Simulation summary

## the gas-phase dissociative electron attachment e⁻ + RhF(CO)2 → Rh(CO)2 + F⁻
PBE0-D3(BJ)//ωB97X-D3(BJ) results
remark: not checked against measurements
minimum energy thermochemically required for the reaction at 0 K: 1.08 eV

## metathesis reaction MoCl4 + Zn(C2H5)2 → Mo(C2H5)Cl3 + Zn(C2H5)Cl in the gas phase
r2SCAN-D4//ωB97X-D3(BJ) results
remark: not checked against measurements; a lower saddle may exist
H(TS) − H(separated reactants) at 298 K on the triplet (S = 1) surface: -11.4 kJ/mol

## hydroxylated α-cristobalite SiO2(101) (single silanols, 4.9 OH/nm²), band of the O-H stretch of OH bonded to Si (2 modes per cell) at the reacting site before the step O-H* + SiH3(NiPr2) → O-SiH3* + HNiPr2, 1.6 nm² surface cell
r2SCAN+rVV10 results
average length of the bonds undergoing the stretching vibration: 0.964 Å
Cartesian harmonic force constant k coupling the two atoms along their bond: 48.9 eV/Å²

## h-BN monolayer, free-standing, with a 21.8° tilt grain boundary of 5- and 7-membered rings with like-atom B-B bonds, and one Zr atom, transition state for permeation through the layer
r2SCAN+rVV10 results
atom height above the monolayer mid-plane: -0.08 Å
atoms-in-molecules (AIM) charge on Zr: 1.78 e
Hirshfeld spin moment of Zr: 0.43 Bohr magnetons
total spin moment of the cell: 2 Bohr magnetons
nearest-neighbor Zr–N distance: 2.03 Å
nearest-neighbor Zr–B distance: 2.12 Å

## HfZrO4 (space group Pc), point defect H(i), polar orthorhombic phase, Hf and Zr in alternate (001) planes, charge 0, spin 1/2, about C1 symmetry, nucleus: Zr with 7 O at 2.10 to 2.29 Å and 1 H at 2.56 Å, with the most spin
DFT-HSE06 results
remark: hardly checked against measurements for such a metal; this charge is never the stable one; the orbital term is left out, and may be large; the isotropic part lacks core polarization
⁹¹Zr anisotropic hyperfine coupling constant b (A∥ = a + 2b): -17.3 MHz

## aqueous half-reaction [VCl(H2O)5]²⁺ + e⁻ ⇌ [VCl(H2O)5]⁺
r2SCAN-D4/SMD//B3LYP-D4 with no outer waters and a literature proton hydration energy results
remark: the same calculation in ωB97M-V/SMD missed its lab check; the method's mean absolute error on like measurements is 0.26 V
standard electrode potential vs SHE: 0.07 V

## amorphous Ta2O5, reaction Ta-O + H2 → Ta-H + H-O of one molecule with one Ta-O bond, at one 2.02 Å bond picked as typical, with the attacked Ta bonded to 6 O, and the leaving O to 2 Ta at an angle of 167° to the bond
r2SCAN+rVV10 results
remark: barely checked against measurements; a learned potential made the glass; probably about 0.2 eV too low, to judge by coupled cluster on molecules; the search is unsure in glasses with a metal; reducing the cations instead may be far more favourable; the attacked bond doesn't fully break; a higher saddle may lie on the way
transition-state energy relative to the gas-phase molecule and pristine glass: 2.33 eV
E_act with respect to the molecule's most favorable state next to the bond: 2.38 eV

## unimolecular decomposition of AsOBr2(g) to AsBr2(g) and O(g)
ωB97M-V//ωB97X-D3(BJ) results
remark: not checked against measurements
BDE(0 K): 3.26 eV

## one H sitting in an O vacancy of amorphous Ga-Zn oxide having Ga:Zn = 1:1, mean value over the sites
DFT-HSE06 results
remark: a learned potential made the glass; not checked against measurements
energy of reaction per H for incorporation of H from H2 gas into the vacancy, q = 0 before and +1 after filling, EF at CBM (negative = exothermic): 0.15 eV
energy of reaction per H for incorporation of H from H2 gas into the vacancy, q = +2 before and +1 after filling, EF at CBM (negative = exothermic): -1.16 eV

## Al-terminated Al3Ta(110) slab with one N atom substituted for Al in its uppermost atomic plane, N moves off-site on relaxation
r2SCAN+rVV10 on rescaled rev-vdW-DF2 geometries results
remark: the same calculation in rev-vdW-DF2 missed its lab check on pure metals
E_form(N_Al) with respect to NH3(g) − 3/2 H2(g) and solid Al: 2.00 eV
energy change on moving the impurity to this site from an equivalent site 5.3 Å below the surface: -0.67 eV

## NH2/NH-terminated amorphous Si3N4 (4.3 NH2/nm², 4.3 NH/nm²), reaction RuO4 → RuO4* (in which the surface's Si-N bond parts) at a full inhibitor layer of acetylacetone (enol) (bound by Hacac + NH2* → C5H7O2* + NH3; 3.4 per nm²), 1.16 nm² slab cell, gas phase at 10 Pa
transition-state theory on optB88-vdW//r2SCAN+rVV10 results
remark: not checked against measurements; from a constrained structure, not a true saddle; its edge-sharing tetrahedra may be unusually reactive; one patch of a glass that a learned potential made; the slab has a lower form; with estimated vibrations
log k (base 10, k in s⁻¹) for the surface reaction from the adsorbed state at 250 °C: -16.8

## ZnEt2 adsorbed on bare anatase TiO2(101), coverage 0.52 per nm², intact
r2SCAN+rVV10 results
shortest bond from adsorbate C to surface Ti: 2.58 Å
shortest bond from adsorbate Zn to surface O: 2.08 Å
largest change in d(Zn–C) from the free to the adsorbed molecule: 0.085 Å

## Al3O3N in the amorphous state, one Ar atom, lowest-energy solute site in one amorphous cell, centred 2.08 Å from the nearest atom of the solute-free host, minimum solute–host separation r(Ar–Al) = 2.39 Å
r2SCAN+rVV10 results
remark: not checked against measurements; a learned potential made the glass
binding energy of the dissolved species in the host (free gas as zero, negative if bound): 2.23 eV
solution-energy zero-point correction ΔE_ZPE: 0.04 eV

## amorphous In-Ga oxide (In:Ga = 2:1), In atom (neighbours O at 2.16, 2.16, 2.20, 2.23, 2.27 and 2.27 Å; nearest metal In at 3.12 Å; 5.22 Å from the defect) at an O vacancy (charge +1; the missing O was bonded to 4 In; nearest metals In at 2.1 Å, In at 2.1 Å, In at 2.4 Å, In at 2.4 Å and Ga at 3.8 Å)
LAK on r2SCAN geometries results
remark: a learned potential made the glass; it may ionize in a larger cell
spin-up minus spin-down s-electron count in the atomic PAW sphere: 0.002 electrons
p-projected spin density integrated over the atomic PAW sphere: 0.001 electrons
net spin of d character in the atom's projector augmented-wave sphere: 0.000 electrons

## the gas-phase reaction Al(CH3CH(CH3)O)I2 → Al(CH3)I2 + CH3CHO
CCSD(T)//PBE0-D3(BJ) results
remark: the same calculation in ωB97M-V missed its lab check on main-group barriers; the saddle lies below the separated products
activation enthalpy at 298 K (one step): 155.6 kJ/mol

## cleavage by aqueous H3PO4 of the Ti–N bond in a Ti(OH)3-NHTi(OH)3 cluster modeling the oxidized surface of titanium nitride, 3 additional explicit waters, etchant concentration 1 mol/L, via initial coordination of the entering group to the metal
PBE0-D3(BJ)/SMD//B3LYP-D4 results
remark: this method missed its lab check; the change with temperature is unreliable; the metal has fewer neighbors than in many solids, so may react far more easily than its film; the metal may hold too few waters; ωB97M-V's barriers on metals are below measured ones; forms with a further bridge, which can be much lower, were left out
base-10 logarithm of the per-bond Eyring rate in s⁻¹ at 80 °C and an etchant concentration of 1 mol L⁻¹: 8.0
base-10 logarithm of the per-bond Eyring rate in s⁻¹ at 160 °C and an etchant concentration of 1 mol L⁻¹: 8.9

## fcc Ca (space group Fm-3m), r2SCAN structure
HSE06 + Boltzmann transport with a constant mean free path results
remark: the same calculation in r2SCAN missed its lab check
initial slope dρ_H/dB of the ordinary Hall resistivity at 295 K (negative if electron-like): -0.236 ×10⁻¹⁰ m³/C

## one Na adatom on freestanding perfect h-BN monolayer with the in-plane lattice expanded by 6% biaxially
r2SCAN+rVV10 results
remark: this method missed its lab check
E_sheet + E_free atom − E_sheet+atom at the most stable site: 0.14 eV
ΔETS for atom permeation, referenced to the gas-phase atom: 6.53 eV
formation energy at the most stable site, referenced to bulk Na: 0.99 eV
relative energy of the pass-through transition state (zero: Na atom in its bulk): 7.67 eV

## As in place of one Sc atom 0.2 Å below the Al/Sc-terminated Al3Sc(111) surface, As relaxes off the site
rev-vdW-DF2 results
height h of As above the top atoms of the bare surface: 0.22 Å
As displacement from the ideal lattice site: 0.89 Å
shortest As–Al distance: 2.52 Å
QTAIM charge of As: -1.49 e
maximum displacement of the host atoms: 0.26 Å

## CH3C(O)2CHC(CH3)O adsorbed on the Ru (10-15) facet
RPBE//rev-vdW-DF2 results
remark: the same calculation in rev-vdW-DF2 missed its lab check
formation energy E_f with respect to gaseous CH4, H2O and H2: 6.28 eV

## the reaction TiCpCl3* + AlH2* → TiCpCl2* + AlH2Cl* on Al-terminated γ-TiAl(110)
rev-vdW-DF2 results
titanium-chlorine distance in the activated complex (bond being broken): 2.44 Å
chlorine-aluminum distance in the activated complex (bond being formed): 3.36 Å
TS imaginary mode frequency with a frozen slab (absolute value): 183 cm^-1
Bader charge on the adsorbate in the transition state (net): -1.46 e
ZPE correction to the forward barrier: -0.01 eV

## gaseous Mo(C20H30Si)H2 (C20H30Si has SMILES Cc1c(C)c(C)[c-]([Si](C)(C)[c-]2c(C)c(C)c(C)c2C)c1C), from the crystal with space group P-1, 4 formula units per primitive cell, hypothetical packing copied from the W analogue
rev-vdW-DF2 results
dipole moment magnitude: 0.84 D
average Mo–C bond length: 2.294 Å

## gas-phase protolysis Co(tmeda)Cl2 + N2H4 → Co(NH2NH)(tmeda)Cl + HCl, tmeda: tetramethylethylenediamine
collision-limit rate theory on ωB97M-V//ωB97X-D3(BJ) results
remark: this method missed its lab check on rates; no saddle was found, and the real rate may be far lower
log10 of an upper limit on the rate constant (cm³ molecule⁻¹ s⁻¹) at 100 °C in the high-pressure limit: -27.7
log10 of an upper limit on the rate constant (cm³ molecule⁻¹ s⁻¹) at 200 °C in the high-pressure limit: -23.9
log10 of an upper limit on the rate constant (cm³ molecule⁻¹ s⁻¹) at 300 °C in the high-pressure limit: -21.4
log10 of an upper limit on the rate constant (cm³ molecule⁻¹ s⁻¹) at 400 °C in the high-pressure limit: -19.7

## gas-phase reaction ZnF2 + H2O → ZnF(OH) + HF
ωB97M-V//PBE0-D3(BJ) results
remark: not checked against measurements; the saddle lies below the separated products; the reactants first form a complex; the barrier from the reactants' complex may be much higher
enthalpy of activation at 298 K (one step, relative to separated reactants): -13.5 kJ/mol
activation Gibbs energy ΔG‡ at 298 K and 1 bar for a single step, with separated reactants as the zero of energy: 23 kJ/mol
activation Gibbs energy ΔG‡ at 500 K and 1 bar for a single step, with separated reactants as the zero of energy: 49 kJ/mol
activation Gibbs energy ΔG‡ at 700 K and 1 bar for a single step, with separated reactants as the zero of energy: 74 kJ/mol

## thermal ALD of RuSi on Ru/Si-terminated CsCl-type RuSi(110) from Ru(tmm)(CO)3, then SiH3CH3, doses: 10 Pa for 2 s then 100 Pa for 10 s, with 5 s purges, tmm: trimethylenemethane
a mean-field microkinetic model on RPBE//rev-vdW-DF2 (worse than guessing on published processes) results
remark: this model missed its lab check; the model has no sink for the precursor's carbon, so any that stays limits growth; no growth of RuSi, with solid C favoured; that may be false, as this functional puts deposition too far uphill; not yet steady
net GPC (Ru, 200 °C): 0.00 atoms/nm²
net GPC (Si, 200 °C): 0.00 atoms/nm²

## aqueous cleavage of the Si-O bond of SiF3-OSiH3 (a cluster model of SiO2) by water (helped by NH4⁺), 3 added explicit waters, c(etchant) = 1 mol/L, along the associative path
PBE0-D3(BJ)/SMD//B3LYP-D4 results
remark: this method missed its lab check
relative Gibbs energy of the pre-reactive complex (25 °C, separated reactants as zero): 32.2 kJ/mol
activation free energy from the separated reactants to the first transition state (Si–O bond formation) at 25 °C: 40.3 kJ/mol
free-energy difference at 25 °C (first intermediate, an adduct, minus separated reactants): 15.7 kJ/mol
ΔG(separated reactants → TS2) at 25 °C (H transfer): 18.2 kJ/mol
second-intermediate free energy referenced to the free reactants (adduct, 25 °C): 17.5 kJ/mol
G(TS3, H transfer) − G(isolated reactants) at 25 °C: 40.8 kJ/mol

## the gas-phase dissociative ionization e⁻ + GaF3(C2H4) → GaF2(C2H4) + F⁺ + 2 e⁻
B2GP-PLYP-D3(BJ)//ωB97X-D3(BJ) results
remark: not checked against measurements
minimum energy thermochemically required for the reaction at 0 K: 22.65 eV

## gas-phase reaction SiMe(NMe2)3 + HF → SiF(NMe2)3 + CH4
ωB97M-V//PBE0-D3(BJ) results
remark: not checked against measurements; the barrier from the reactants' complex may be much higher
enthalpy of activation at 298 K (one step, relative to separated reactants): 143.8 kJ/mol
activation Gibbs energy ΔG‡ at 298 K and 1 bar for a single step, with separated reactants as the zero of energy: 192 kJ/mol
activation Gibbs energy ΔG‡ at 500 K and 1 bar for a single step, with separated reactants as the zero of energy: 225 kJ/mol
activation Gibbs energy ΔG‡ at 700 K and 1 bar for a single step, with separated reactants as the zero of energy: 257 kJ/mol

## gas-phase addition Mo((CH3)3CN)2(N(CH3)2)2 + NH3 → Mo((CH3)3CNH)((CH3)3CN)(N(CH3)2)2(NH2)
PW6B95-D3(BJ)//ωB97X-D3(BJ) results
remark: not checked against measurements
H(products) − H(reactants) at 298 K: 27.4 kJ/mol

## elementary step Ti(NH)* → Ti* + NH* on the N/Ti-terminated TiN(100) slab
RPBE//rev-vdW-DF2 results
remark: this method puts whole depositions too far uphill
reaction energy with each species adsorbed separately: 1.93 eV

## tetragonal P42/nmc HfO2 with La substituting 12.5% of the cation sites and charge-compensating vacancies on 3.12% of the O sites, epitaxial constraint: polar phase (111), biaxial strain 0%, orientation of lowest energy for this phase, 1 SQS, Hf28La4O62
r2SCAN+rVV10 results
remark: the tetragonal cell is distorted, and is tetragonal only on average; nearer to cubic than to tetragonal
cell volume normalised by the number of cation sites: 34.27 Å3
σ∥ (mean in-plane stress, tensile positive): -0.3 GPa

## reaction HMe-amd* → Me-amd* + H* on Ir(111), HMe-amd: N,N'-dimethylacetamidine, Me-amd: N,N'-dimethylacetamidinate
harmonic transition-state theory on optB88-vdW//rev-vdW-DF2 results
remark: the same calculation in rev-vdW-DF2 missed its lab check on barriers
log10 of the forward rate coefficient in s⁻¹ at 200 °C: 9.2
log10 of the forward rate coefficient in s⁻¹ at 300 °C: 10.1
log10 of the forward rate coefficient in s⁻¹ at 400 °C: 10.7
lg(k_rev/s⁻¹) at 300 °C, site-normalised, unit coverages: 5.6
log10 of the reactive uptake coefficient per gas-surface collision at T = 300 °C: 0.0